Calculated properties

TlAsTe2 in No. 160 | r2SCAN+rVV10 | total magnetic moment per atom: 0.0 μB per atom
Ag8Mg3Ga4MoF28 in No. 6 | r²SCAN | total magnetic moment per atom: 0.0 μB per atom
Ag2ZrF7 in Cmcm | r2SCAN+rVV10 | total magnetic moment per atom: 0.0 μB per atom
PbLa16Ni7Ir8O48 in P-1 | r2SCAN+U (remark: the magnetic order is undecided) | total magnetic moment per atom: 0.1 μB per atom
parkerite-type Rh3Bi2Se2 | r²SCAN | total magnetic moment per atom: 0.0 μB per atom
zirconium germanide ZrGe3 in No. 63 | r²SCAN | total magnetic moment per atom: 0.0 μB per atom
Cu2ZnSnSe2S2 in No. 31 | r²SCAN | total magnetic moment per atom: 0.0 μB per atom
ZnTiN2 (zinc titanium nitride) in No. 156 | r²SCAN | total magnetic moment per atom: 0.0 μB per atom
rhodium tin oxide RhSn7O16 in No. 148 | r2SCANh | total magnetic moment per atom: 0.0 μB per atom
Na3Mg2SbS6 in No. 12 | HSE06 | total magnetic moment per atom: 0.0 μB per atom
La-Y-Mg compound LaYMg6 in No. 166 | r²SCAN | total magnetic moment per atom: 0.0 μB per atom
ZnAl2Se4 in Fd-3m | r2SCAN+rVV10 | total magnetic moment per atom: 0.0 μB per atom
Tb2Fe3Al in R-3m | r²SCAN (remark: 4f moments left out) | total magnetic moment per atom: 0.0 μB per atom
SiSe (silicon monoselenide) in No. 51 | r2SCAN+rVV10 | total magnetic moment per atom: 0.0 μB per atom
ZrGeTe in No. 129 | r²SCAN | total magnetic moment per atom: 0.0 μB per atom
barium cobalt titanium oxide Ba16Co15TiO48 in No. 2 | r2SCAN+U (remark: the magnetic order is undecided) | total magnetic moment per atom: 0.0 μB per atom